## ferroelectric orthorhombic hafnium oxide, Sc incorporated on the Hf sublattice paired with Al incorporated on the Hf sublattice (Sc_Hf–Al_Hf), charge -1, spin 1/2, about C1 symmetry, nucleus: Al with 6 O at 1.91 to 2.03 Å, part of the defect, 1.91 Å from the atom with the most spin
DD-PBE0 on HSE06 geometries results
remark: this charge is never the stable one; the electron may be partly the host's own
aluminum-27 nuclear quadrupole coupling eQV_zz/h: -4.26 MHz
spin density integrated over the atom's Voronoi cell: -0.009 electrons

## Ti occupying a Ni site at the coincidence-site-lattice Σ7 (321)[-111] symmetric tilt boundary in CsCl-type NiAl, 1 solute atom per 0.92 nm²
DFT-PBEsol results
remark: not checked against measurements
solute-induced change in the work of separation per solute atom in the Rice-Wang model, solute staying where cleavage leaves it (negative = embrittling): 0.34 eV

## beta-gallium oxide, Zn incorporated on the Ga sublattice paired with Fe incorporated on the Ga sublattice (Zn_Ga–Fe_Ga), charge +1, spin 3/2, on the Ga site with 4 O at a mean 1.84 Å and the Ga site with 6 O at a mean 2.00 Å, about C1 symmetry, nucleus: Zn with 4 O at 1.88 to 2.07 Å, part of the defect, 3.43 Å from the atom with the most spin
PBEsol on HSE06 geometries results
remark: the ground state is unsure
eQV_zz/h (⁶⁷Zn): 31.9 MHz
spin density integrated over the atom's Voronoi cell: 0.024 electrons

## otherwise H-saturated Ge(001)(2×1), reaction SiCl3* + H* → SiCl2* + HCl(g) (elimination from an adsorbed fragment; the group's Cl leaves with the other site's H, and its Si atom bonds to that site) at the two atoms of one dimer (Ge-SiCl3 and Ge-H), 2.56 nm² supercell
r²SCAN+rVV10 results
ΔZPE‡: -0.06 eV
ΔZPE of reaction (to separated products): -0.06 eV

## the reaction MoO2I2* → MoOI2* + O* on Mo(321) precovered with 5.4 Si per nm², 1.11 nm² cell
r²SCAN+rVV10//rev-vdW-DF2 results
remark: the same calculation in rev-vdW-DF2 missed its lab check on clean surfaces' barriers
Ea,app (from the gas-phase reactant): -4.57 eV
TS energy shift, covered minus clean surface, gas-referenced: 3.06 eV

## Al(iPr-amd)I2 adsorbate on the Al-terminated (10-11) surface of Ni2Al3, iPr-amd: N,N'-diisopropylacetamidinate
rev-vdW-DF2 results
remark: this method missed its lab check; some starts fell apart, so it may be short-lived
binding energy to the surface (negative if bound): -2.17 eV
formation energy referenced to solid Al and gas-phase CH4, NH3, HI and H2: 1.08 eV

## 4H-SiC in P63mc, Sc on Si's site next to a vacancy of Si, on the hexagonal site of Si and the quasi-cubic site of Si, net spin 2 μB at charge -1 and 3 μB at charge -2, in a metastable form at charge -1
DD-r²SCAN results
remark: the same atoms are lower as another defect; may be a broken-symmetry spin state; the spin is unsure; the pair isn't bound at some charges; such values missed their lab check
vertical luminescence energy for conduction-band electron capture, initial defect charge -1: 1.39 eV
optical ionization energy (vertical) for electron detrapping from charge -2: 1.87 eV
photon energy of vertical emission on hole capture at charge -2, if radiative: 1.63 eV
vertical excitation energy from the VBM to the defect level, initial charge state -1: 2.11 eV

## wurtzite AlN alloyed with Be and Ge at 4.17% and 4.17% of the cation sites, respectively, σ = 0, Al44Be2Ge2N48 SQS (one configuration), homogeneous P reversal, wurtzite → h-BN-like → inverted wurtzite
r²SCAN+rVV10 results
mean anion shift relative to the cation sublattice: 1.178 Å
effective charge of an anion over its travel: -2.97 e

## CoAl in Pm-3m, Ar trapped at a vacancy of Al
PBEsol on rescaled r²SCAN geometries results
remark: not checked against measurements; run without spin, though r2SCAN would give the crystal moments; the small cell strains the interstitial, raising its energy
log10 of the vacancy concentration per host atom required to trap 50% of the Ar at 100 °C: -90.6
log10 of the vacancy concentration per host atom required to trap 50% of the Ar at 400 °C: -50.2
log10 of the vacancy concentration per host atom required to trap 50% of the Ar at 800 °C: -31.5

## (2×1) Si(001) with H termination everywhere else, band of the Ge-B stretch of BH2 bonded to Ge and Si (mixed with the Si-B stretch of BH2 bonded to Ge and Si; one mode per cell) at the reacting site after the step B2H6(g) → BH3* + BH3(g) (at the two atoms of one dimer (bare Si and bare Ge)), 2.4 nm² surface cell
DFT-PBEsol results
remark: not checked against measurements; the product may have lower forms
infrared intensity per cell for polarization perpendicular to the surface: 1.1 km/mol

## Hf0.5Zr0.5O2 (Pca2₁), film orientation (101), biaxial strain 0%, one Hf16Zr16O64 SQS, switching path: uniform, polar ↔ spacer layer swap
HSE06 on r²SCAN+rVV10 geometries results
remark: not checked against measurements; may be too low, as this method's own top may lie elsewhere; another path to the same state is lower
ΔEsw (switching barrier): 41.5 meV per formula unit

## Ga-Zn-O in the amorphous phase (Ga:Zn at. ratio 1:5), Zn atom (bonded to 4 O; to 3 O without the defect; 2.50 Å from the defect) at interstitial H (charge -1; as a hydroxyl; nearest metals Zn at 2.5 Å, Zn at 2.5 Å, Zn at 2.6 Å, Zn at 2.6 Å and Zn at 2.9 Å)
DFT (r2SCAN) results
remark: such values missed their lab check; a learned potential made the glass; it may ionize in a larger cell; metals trap two of the electrons, and in HSE06 such forms are almost never as stable as charge +1; includes a lasting rearrangement of the glass
⁶⁷Zn C_Q: 19.5 MHz
ηQ: 0.54